DFT results

RbSb2 (No. 12) was studied in r²SCAN+rVV10, where its nearest-neighbour Sb–Sb distance equals 2.83 Å and its minimum rubidium–antimony bond distance d_min equals 3.78 Å. Within r²SCAN, Ac2PaN4 (Pbam) is found to have a minimum protactinium–nitrogen bond distance d_min of 2.18 Å and a minimum actinium–nitrogen bond distance d_min of 2.56 Å. Tb2Mn12P7 (No. 174) was studied in r²SCAN, where its minimum manganese–phosphorus bond distance d_min equals 2.31 Å and its minimum terbium–phosphorus bond distance d_min equals 2.89 Å. Cs5AtCl4 (No. 87) was studied in r²SCAN+rVV10, where its minimum cesium–chlorine bond distance d_min equals 3.38 Å and its minimum cesium–astatine bond distance d_min equals 3.60 Å. Within r²SCAN+rVV10, Rb5AsS4F2 (No. 38) is found to have a minimum arsenic–sulfur bond distance d_min of 2.17 Å and a minimum rubidium–fluorine bond distance d_min of 2.66 Å. Rh2AuAl8 (No. 12) was studied in r²SCAN, where its nearest-neighbour Al–Al distance equals 2.43 Å, its minimum rhodium–aluminum bond distance d_min equals 2.52 Å and its minimum gold–aluminum bond distance d_min equals 2.61 Å. YMgIr (No. 189) was studied in r²SCAN, where its minimum magnesium–iridium bond distance d_min equals 2.69 Å and its minimum yttrium–iridium bond distance d_min equals 2.96 Å. Within r²SCAN+rVV10, C32H36AsClNO4Rh (No. 1) is found to have a minimum nitrogen–hydrogen bond distance d_min of 1.02 Å, a minimum hydrogen–carbon bond distance d_min of 1.08 Å, a minimum carbon–oxygen bond distance d_min of 1.21 Å, a nearest-neighbour C–C distance of 1.39 Å, a minimum carbon–arsenic bond distance d_min of 1.94 Å and a minimum rhodium–carbon bond distance d_min of 2.11 Å. NaTlIn2Br8 (No. 155) was studied in r²SCAN+rVV10, where its minimum indium–bromine bond distance d_min equals 2.51 Å, its minimum sodium–bromine bond distance d_min equals 3.01 Å and its minimum thallium–bromine bond distance d_min equals 3.77 Å. Within r²SCAN, Na2Mg2AsP (P4mm) is found to have a minimum magnesium–phosphorus bond distance d_min of 2.61 Å, a minimum magnesium–arsenic bond distance d_min of 2.66 Å, a minimum sodium–arsenic bond distance d_min of 2.93 Å and a minimum sodium–phosphorus bond distance d_min of 2.93 Å. Within r²SCAN, Mg2ZnMoO6 (No. 146) is found to have a minimum molybdenum–oxygen bond distance d_min of 1.81 Å, a minimum zinc–oxygen bond distance d_min of 1.90 Å and a minimum magnesium–oxygen bond distance d_min of 2.01 Å. FeCoPt2 (No. 65) was studied in r²SCAN, where its minimum cobalt–platinum bond distance d_min equals 2.67 Å and its minimum iron–platinum bond distance d_min equals 2.67 Å. Within r²SCAN, Ba5SrPd (No. 71) is found to have a minimum barium–palladium bond distance d_min of 3.07 Å and a minimum barium–strontium bond distance d_min of 4.41 Å. Na4H2O (No. 55) was studied in r²SCAN, where its minimum sodium–oxygen bond distance d_min equals 2.24 Å and its minimum sodium–hydrogen bond distance d_min equals 2.33 Å. C2H2BClF3N (No. 2) was studied in r²SCAN+rVV10, where its minimum carbon–hydrogen bond distance d_min equals 1.09 Å, its minimum carbon–nitrogen bond distance d_min equals 1.14 Å, its minimum boron–fluorine bond distance d_min equals 1.37 Å and its minimum carbon–chlorine bond distance d_min equals 1.78 Å. Within r²SCAN+U+rVV10, CaPbCrCl6 (No. 9) is found to have a minimum chromium–chlorine bond distance d_min of 2.41 Å, a minimum calcium–chlorine bond distance d_min of 2.68 Å and a minimum lead–chlorine bond distance d_min of 2.77 Å. Within r²SCAN, SrCaSn (No. 62) is found to have a minimum calcium–tin bond distance d_min of 3.19 Å and a minimum strontium–tin bond distance d_min of 3.47 Å. Pd4ZnAl (No. 62) was studied in r²SCAN, where its minimum palladium–aluminum bond distance d_min equals 2.50 Å and its minimum palladium–zinc bond distance d_min equals 2.62 Å. Within r²SCAN, Ca8GaGe2 (No. 12) is found to have a minimum calcium–germanium bond distance d_min of 3.00 Å and a minimum calcium–gallium bond distance d_min of 3.09 Å. Ni(IO3)2·2H2O (Pbca) was studied in r²SCAN+rVV10, where its minimum hydrogen–oxygen bond distance d_min equals 0.98 Å, its minimum iodine–oxygen bond distance d_min equals 1.81 Å and its minimum nickel–oxygen bond distance d_min equals 2.03 Å. Within r²SCAN+rVV10, PdUS4 (P2/m) is found to have a minimum palladium–sulfur bond distance d_min of 2.47 Å and a minimum uranium–sulfur bond distance d_min of 2.59 Å. Within r²SCAN+rVV10, 1T'-WTe2 (No. 11) is found to have a minimum tungsten–tellurium bond distance d_min of 2.71 Å. Within r²SCAN, Cu7Ag2 (No. 139) is found to have a nearest-neighbour Cu–Cu distance of 2.47 Å and a minimum copper–silver bond distance d_min of 2.71 Å. VF4 (No. 58) was studied in r²SCAN+U+rVV10, where its minimum vanadium–fluorine bond distance d_min equals 1.71 Å. CaAg2HgBr6 (No. 146) was studied in r²SCAN+rVV10, where its minimum silver–bromine bond distance d_min equals 2.77 Å, its minimum mercury–bromine bond distance d_min equals 2.77 Å and its minimum calcium–bromine bond distance d_min equals 2.86 Å. Within r²SCAN, CaNb2F11 (No. 72) is found to have a minimum niobium–fluorine bond distance d_min of 1.94 Å and a minimum calcium–fluorine bond distance d_min of 2.33 Å. Within r²SCAN, Ba4Sr2Ca3 (No. 12) is found to have a minimum strontium–calcium bond distance d_min of 4.03 Å and a minimum barium–calcium bond distance d_min of 4.08 Å. ZnV3O(PO4)3 (No. 11) was studied in r²SCAN+U, where its minimum phosphorus–oxygen bond distance d_min equals 1.51 Å, its minimum vanadium–oxygen bond distance d_min equals 1.85 Å and its minimum zinc–oxygen bond distance d_min equals 2.06 Å. Within r²SCAN, Ti3Ni2Pd2P4 (No. 6) is found to have a minimum nickel–phosphorus bond distance d_min of 2.23 Å, a minimum palladium–phosphorus bond distance d_min of 2.34 Å and a minimum titanium–phosphorus bond distance d_min of 2.39 Å. Bi6PuO12 (No. 2) was studied in r²SCAN+U, where its minimum plutonium–oxygen bond distance d_min equals 1.87 Å and its minimum bismuth–oxygen bond distance d_min equals 2.11 Å. Within r²SCAN+rVV10, CuOF2 (C2/m) is found to have a nearest-neighbour O–O distance of 1.20 Å and a minimum copper–fluorine bond distance d_min of 1.91 Å. Within r²SCAN, CrCo5Ir6 (No. 71) is found to have a minimum cobalt–iridium bond distance d_min of 2.59 Å and a minimum chromium–iridium bond distance d_min of 2.61 Å.